Compound & Case & Method & Remark & Longitudinal sound speed along c at open circuit [km/s] \\
\hline
AlN (wurtzite), Sr content 8.33% and Ti content 8.33% of cation sites & stress-free, one quasi-random Al40Sr4Ti4N48 cell & r²SCAN & - & 9.51 \\
GaN (wurtzite), Li content 12.5% and Ti content 25% of cation sites & stress-free, one quasi-random Ga30Ti12Li6N48 cell & HSE06 & not checked against measurements & 6.88 \\
AlN (wurtzite), Si content 6.25% of cation sites, compensating cation vacancies 2.08% of cation sites & (0001) film at -3% biaxial strain, one quasi-random Al44Si3N48 cell & LDA & not checked against measurements & 11.56 \\
B-doped wurtzite Ga0.75Sc0.25N with B on 2.08% of cation sites & stress-free, one quasi-random Ga35Sc12BN48 cell & PBEsol & not checked against measurements & 7.17 \\
AlN (wurtzite), Li content 16.7% and Ta content 16.7% of cation sites & stress-free, one quasi-random Al32Li8Ta8N48 cell & LDA & - & 6.09 \\
ZnO (wurtzite), Li content 4.17% and Ga content 4.17% of cation sites & stress-free, one quasi-random Zn44Li2Ga2O48 cell & r²SCAN & not checked against measurements & 6.40 \\
Sc-doped wurtzite AlN with Sc on 50% of cation sites & (0001) film at +2% biaxial strain, one quasi-random Al24Sc24N48 cell & r²SCAN & not checked against measurements & 7.86 \\
w-Al0.75Sc0.25N with mutually compensating cation and nitrogen vacancies (2.08% and 2.08% of the respective sublattices) & stress-free, one quasi-random Al35Sc12N47 cell & HSE06 & - & 8.90 \\
Al0.75Sc0.25N (wurtzite), Mg content 2.08% and Zr content 2.08% of cation sites & stress-free, one quasi-random Al34Sc12ZrMgN48 cell & LDA & - & 8.90 \\
wurtzite GaN with Li on 2.08% of the cation sites and Zr on 4.17% of the cation sites & stress-free, one quasi-random Ga45Zr2LiN48 cell & r²SCAN & not checked against measurements & 7.81 \\
wz-AlN with In on 16.7% of all cation sites, ordered into alternate cation layers along c & stress-free, Al40In8N48 cell & r²SCAN & - & 9.64 \\
In-doped wurtzite GaN with In on 41.7% of cation sites & stress-free, one quasi-random Ga28In20N48 cell & r²SCAN+rVV10 & not checked against measurements & 7.00 \\
Zn0.67Mg0.33O (wurtzite), In content 8.33% of cation sites, compensating cation vacancies 4.17% of cation sites & stress-free, one quasi-random Zn26Mg16In4O48 cell & PBEsol & not checked against measurements & 5.66 \\
Ga-doped wurtzite Al0.67Sc0.33N with Ga on 8.33% of cation sites & (0001) film at -2% biaxial strain, one quasi-random Al28Sc16Ga4N48 cell & LDA & not checked against measurements & 8.70 \\
Ca-doped wurtzite ZnO with Ca on 25% of cation sites & (0001) film at +1% biaxial strain, one quasi-random Zn36Ca12O48 cell & PBEsol & not checked against measurements & 5.73 \\
AlN (wurtzite), Mg content 25% and Zr content 25% of cation sites & stress-free, one quasi-random Al24Mg12Zr12N48 cell & LDA & - & 7.61 \\